HCOOH* → CHOH* + O* on Ru(0001) precovered with 9.8 O/nm², 1.02 nm² cell / RPBE//rev-vdW-DF2 (remark: not checked against measurements) / ΔE of reaction with adsorbates at infinite separation 0.82 eV
dissociation of Al(CH₃CH(CH₂)CH₃)3Cl* into Al(CH₃CH(CH₂)CH₃)3* and Cl* on Al/Ru-terminated RuAl(110) / optB88-vdW//rev-vdW-DF2 (remark: this method puts whole depositions too far uphill) / ΔE of reaction with adsorbates at infinite separation -0.71 eV
GaN(0001) with F at three quarters of a monolayer relative to the top Ga layer, ligand transfer F* + Hacac → acac* + HF, which hands acac to a top Ga atom (originally bonded to 3 N and 3 F), 1.40 nm² cell / RPBE//r²SCAN+rVV10 (remark: not checked against measurements; other bonds change too; the polar slab has an unscreened field) / ΔE_reaction, most strongly bound state found to noninteracting products 0.94 eV
dissociation of adsorbed CH₃CH₂OH into CH₂CH₂OH* and H* on Ir(111) bearing 1.9 hexafluoroacetylacetonate per nm², 1.61 nm² cell, hfac: hexafluoroacetylacetonate / rev-vdW-DF2 (remark: not checked against measurements) / ΔE of reaction with adsorbates at infinite separation 0.05 eV
surface reaction ZrBr₄* + AlH₃* → AlH₃Br* + ZrBr₃* on Al-terminated D0_23-ZrAl₃(110) / RPBE//rev-vdW-DF2 (remark: this method puts whole depositions too far uphill) / ΔE of reaction with adsorbates at infinite separation 0.56 eV
reaction SiH4* + Cl* → SiH3* + HCl* on Si-terminated PtSi(011) (axes b < a < c) precovered with 6.3 Cl per nm², 1.58 nm² cell / RPBE//rev-vdW-DF2 (remark: not checked against measurements; the layer rearranges into a higher form than its reference, and a lower one may exist; the surface itself rearranges) / ΔE of reaction with adsorbates at infinite separation -0.17 eV
surface-fluorinated rutile-type SnO₂(110) with an areal F density of 9.3 nm⁻², ligand transfer F* + Hacac → acac* + HF, which hands acac to a top Sn atom (originally bonded to 5 O and 1 F), 1.29 nm² cell / HSE06-D3(BJ)//r²SCAN+rVV10 (remark: not checked against measurements; sensitive to the slab's thickness) / reaction energy from the separated reactants to the separated products, in the surface's lowest form found 0.05 eV
reaction NH* + O* → OH* + N* on Al/Cu-terminated θ-CuAl2(101) / optB88-vdW//rev-vdW-DF2 (remark: not checked against measurements; the surface itself rearranges) / ΔE of reaction with adsorbates at infinite separation 0.76 eV